First-principles data

compound	space group	case	method	remark	result
decomposition of H₂O* into OH* and H* over Ir(111) with MeCp preadsorbed at 1.9 × 10¹⁴ cm⁻²	-	1.61 nm² cell	rev-vdW-DF2	this method missed its lab check on clean surfaces' barriers; it binds differently on the clean surface; the clean surface's cell may differ in width	energy of the transition state less that on the clean surface, both relative to the gas 0.01 eV
hydroxyl-terminated α-Al₂O₃(0001) at a bridging OH coverage of 15.3 nm⁻²	-	O atom (in C2CoO2; bonded to C; one of 2 alike) of the adsorbed product of the step O-H* + CoCp(CO)2 → O-Co(CO)2* + CpH, coverage 0.73 per nm²	HSE06 ΔSCF on r2SCAN+rVV10 geometries	its lab check passed, but had no case like this; the product may have lower forms; less sure, as electrons probably drifted into a level that the hole pulls down	core-level O 1s binding energy (from the vacuum level of the adsorbate-free surface, calibrated to one measured line) 538.04 eV; core-level O 1s binding-energy shift (relative to the substrate's own line) 3.89 eV
cubic AlAs	F4̄3m	in biaxial tension in (100), equal strains in the plane, free along its normal	DFT-PBEsol	not checked against measurements	ideal biaxial strength (first peak of the true stress) 10.4 GPa; engineering biaxial strain at the peak stress 18 %
gaseous Y(NH2)(NEtMe)2⁺	-	doublet, rearranged, cation of: amidobis(ethylmethylamido)yttrium	ωB97X-D3(BJ)	-	Hirshfeld charge on the Y atom 0.78 e; Hirshfeld spin population on the Y atom 0.02
monoclinic (P21/c) HfO2 with La on 3.12% of the cation sites and P on 3.12% of the cation sites	-	stress-free, one quasi-random Hf30LaPO64 cell	hybrid DFT (HSE06)	not checked against measurements	calculated band gap (counting any defect levels) 5.89 eV
H in place of one Rh atom 0.7 Å below the stepped Rh(211) surface	-	H sits at the side of the vacancy, whose formation is included	r2SCAN+rVV10 on rescaled rev-vdW-DF2 geometries	the same calculation in rev-vdW-DF2 missed its lab check on pure metals; the slab may have a lower magnetic state	substitution energy (H taken from gaseous ½ H2, Rh returned to solid Rh) 0.69 eV; segregation energy (from the like site 4.5 Å deep, negative if this site is favored) -1.10 eV
luzonite-type Ga₀.₇₅Al₀.₂₅As	-	Ni interstitial (Niᵢ), an ordered alloy	hybrid DFT (HSE06)	a lower state may be missing; less sure for a partly filled d or f shell; this method missed its lab check	transition level above valence band (+1/0) 0.74 eV; transition level below conduction band (+1/0) 0.93 eV
monoclinic O₂Zr	P2₁/c	Y–F defect pair (Y_Zr–F_O), charge +1, spin 1/2, on the O site with 3 Zr at a mean 2.09 Å, about C1 symmetry, nucleus: Zr with 7 O at 2.07 to 2.19 Å, 2.16 Å from the atom with the most spin	hybrid DFT (HSE06)	-	quadrupole coupling eQVzz/h of ⁹¹Zr -21.3 MHz; field-gradient asymmetry η 0.71; net spin on the atom (in its Voronoi cell) -0.018 electrons; net s spin on the atom (in its PAW sphere) -0.003 electrons; net p spin on the atom (in its PAW sphere) -0.001 electrons; net d spin on the atom (in its PAW sphere) -0.014 electrons
zinc-blende AsGa	F4̄3m	Arᵢ diffusion, path: the lowest for long-range travel, charge 0	DFT (r2SCAN)	this method missed its lab check	migration volume (positive if pressure raises the barrier) 4.8 Å³; slope of the migration barrier with tensile biaxial strain in the (001) plane (minimum over orientations) -33 meV/%; slope of the migration barrier with tensile biaxial strain in the (001) plane (maximum over orientations) -21 meV/%; slope of the migration barrier with tensile strain under uniaxial stress along [110] (minimum over orientations) -57 meV/%; slope of the migration barrier with tensile strain under uniaxial stress along [110] (maximum over orientations) 36 meV/%
Al-terminated Al₃Ti(110) with N at the transition state for inward diffusion	-	the most weakly bound atom of an adsorbed layer of 5.7 N atoms/nm² (4 per cell), with the others left on the surface, between its most stable site up to 2.15 Å deep and that 2.15 to 5 Å deep	rev-vdW-DF2	-	height of N above the clean surface's top atoms -0.82 Å; distance from N to the nearest Ti 1.86 Å; distance from N to the nearest Al 1.92 Å; distance from N to the nearest other N of the layer 2.77 Å; Bader charge of N -2.19 e
Si-doped GaP (F-43m, 7.7×10²⁰ cm⁻³, 3.12% of Ga sites substituted)	-	periodic array of neutral dopants, at the undoped r2SCAN lattice, no spin-orbit coupling	LAK on r2SCAN geometries	not checked against measurements; the sampled k-points may miss some valleys	Fermi level above the conduction band edge (undoped host with as many electrons in jellium) 0.211 eV
h-BN	-	vacancy–O defect pair (V_B–O_N), at the measured lattice, charge 0, spin 1, about C2v symmetry, nucleus: B with 3 N at 1.44 to 1.45 Å, 3.7 Å from the atom with the most spin, mean of 2 alike, the higher in isotropic coupling's size of 2 such	hybrid DFT (HSE06)	in a test radical the isotropic part was over 25% off the all-electron value	isotropic ¹¹B hyperfine coupling a 4.60 MHz; axial ¹¹B hyperfine coupling b (A∥ = a + 2b) 0.74 MHz
GaN(101̄0) passivated with one NH₂ group on every outermost Ga and one H atom on every outermost N	-	band of the antisymmetric N-H stretch of weakly hydrogen-bonded NH2 bonded to Ga (2 modes per cell) at the reacting site before the step N-H* + SiMe3(NMe2) → N-SiMe3* + HNMe2, 1.0 nm² cell	r2SCAN+rVV10	not checked against measurements	infrared intensity (per cell, field normal to the surface) 0.1 km/mol
gas-phase dissociation Co(acac)(CO)⁺ → Co(CO)⁺ + acac	-	acac: acetylacetonato	ωB97M-V//ωB97X-D3(BJ)	not checked against measurements	dissociation energy at 0 K 4.17 eV
an adatom of Ta on free-standing monolayer 2H-MoS2	-	-	hybrid DFT (HSE06)	the same atoms are lower as another defect; such sites, shapes and spins missed their lab check	net spin moment (charge +1) 0.0 μB; distance from the Ta atom to its nearest neighbour, S (charge +1) 2.30 Å; height of the Ta atom above the sheet's outer atomic plane (charge +1) 0.29 Å; Bader charge of the Ta atom (charge +1) 1.50 e; net spin moment (charge 0) 1 μB; distance from the Ta atom to its nearest neighbour, S (charge 0) 2.31 Å
reaction of H₃O⁺(aq) with the WO₃ model cluster WO₂(OH)-OWO₂OH that hydrolyzes the W–O bond	-	no further explicit waters, etchant at 1 mol/L, hydrolysis	LC-ωPBE-D3(BJ)/SMD//B3LYP-D4	this method missed its lab check; includes the metal's uptake of water; the metal may hold too few waters; with so few waters the separated reactants lie too high, so the etchant seems too reactive; forms with a further bridge, which can be much lower, were left out	Gibbs energy of the reactant complex relative to the separated reactants (25 °C) -12.6 kJ/mol; Gibbs energy of the product complex relative to the separated reactants (25 °C) 22.3 kJ/mol